First-principles data

The (100) facet of LiCaB9 in C2/m, monoclinic was studied in r2SCAN, where its surface energy equals 2.1 J/m2.
Within r²SCAN+rVV10, the (111) surface of NiIrGe2 in Pmc21 (no spin) is found to have a surface energy of 2.0 J/m2.
Within r2SCAN, the (100) facet of Ba6ScAl4IrO15 in Pc, monoclinic (alternative termination) (remark: perhaps lowered by a distortion) is found to have a surface energy of 1.1 J/m2.
Within r2SCAN, the (01-12) facet of RaIr2P2 in P3_221, trigonal is found to have a surface energy of 0.9 J/m2.
Within r2SCAN, the (100) facet of Sr6Zr2SnO10S2 in P-1, triclinic is found to have a surface energy of 0.4 J/m2.
The (100) surface of Ga5Al6SbAs10 in Imm2 was studied in r2SCAN, where its surface energy equals 0.8 J/m2.
Within PBEsol, the (113) facet of ordered Ta0.5Nb0.5B in Amm2, orthorhombic is found to have a surface energy of 3.7 J/m2.
Within r2SCAN, the (01-12) facet of Ga3O3N in R-3m, rhombohedral (remark: may be polar) is found to have a surface energy of 1.8 J/m2.
The (105) facet of Ti3NbTc4 in I4/mmm, tetragonal was studied in r2SCAN, where its surface energy equals 3.0 J/m2.
The (01-14) facet of NiCu4Ge in P-3m1, trigonal (spin-restricted) was studied in r2SCAN, where its surface energy equals 1.4 J/m2.
The (101) surface of Zr3TaN2 in Cmcm was studied in r2SCAN, where its surface energy equals 2.1 J/m2.
The (100) facet of Cu2SiSe2S in Cmc2_1, orthorhombic was studied in r²SCAN+rVV10, where its surface energy equals 0.3 J/m2.
Within r2SCAN, the (021) facet of ZrFe4Si2 in Pnnm, orthorhombic is found to have a surface energy of 2.3 J/m2.
Within r2SCAN, the (111) facet of LiMnSe2 in I-42d, tetragonal is found to have a surface energy of 0.4 J/m2.
The (-111) surface of Sc2HfGe4Se9 in P-1 was studied in r²SCAN+rVV10, where its surface energy equals 0.3 J/m2.
The (01-18) facet of ReN2H in R3m, rhombohedral was studied in r²SCAN+rVV10 (remark: may be polar), where its surface energy equals 2.0 J/m2.
Within r2SCAN, the (100) facet of YFe4P2 in P4_2/mnm, tetragonal is found to have a surface energy of 1.9 J/m2.
Within PBEsol, the (101) facet of Zr4N5H in Cm, monoclinic is found to have a surface energy of 1.3 J/m2.
The (10-11) facet of Lu2ReRu3 in P6_3/mmc, hexagonal was studied in r2SCAN, where its surface energy equals 2.3 J/m2.
Within r2SCAN, the (11-2) facet of AlTaO3 in Cm, monoclinic (remark: may be polar) is found to have a surface energy of 2.0 J/m2.
Within r²SCAN+rVV10, the (130) facet of Ba5Bi2S2 in Cmc2_1, orthorhombic is found to have a surface energy of 0.4 J/m2.
Within r2SCAN, the (102) facet of BiTh2O2 in I4/mmm, tetragonal is found to have a surface energy of 1.0 J/m2.
Within r²SCAN+rVV10, the (10-12) facet of Sr3AlN3 in P6_3/m, hexagonal is found to have a surface energy of 0.9 J/m2.
Within r2SCAN, the (110) facet of BeAl2SiO6 in Cmcm, orthorhombic is found to have a surface energy of 1.3 J/m2.
The (100) facet of NbCu3Po4 in P-43m, cubic was studied in r2SCAN, where its surface energy equals 0.4 J/m2.
Within r2SCAN, the (0001) surface of LiZr2TaC2O2 in R-3m is found to have a surface energy of 0.8 J/m2.
The (10-11) facet of Ba3Pt2 in R-3, rhombohedral was studied in r²SCAN+rVV10, where its surface energy equals 0.6 J/m2.
The (001) facet of Sc5Zr2Ta3Os10 in C2/m, monoclinic was studied in r2SCAN, where its surface energy equals 3.0 J/m2.
Within r2SCAN, the (110) facet of YThSi2 in P2_1/m, monoclinic is found to have a surface energy of 1.2 J/m2.
The (10-2) surface of MgTi3O7 in P-1 was studied in r2SCAN, where its surface energy equals 0.9 J/m2.
Within r2SCAN, the (111) facet of Sc3InO6 in Pcca, orthorhombic is found to have a surface energy of 1.1 J/m2.
Within r2SCAN, the (0001) facet of magnesium antimonate (MgSb2O6) in P-31m, trigonal (remark: may be polar) is found to have a surface energy of 2.0 J/m2.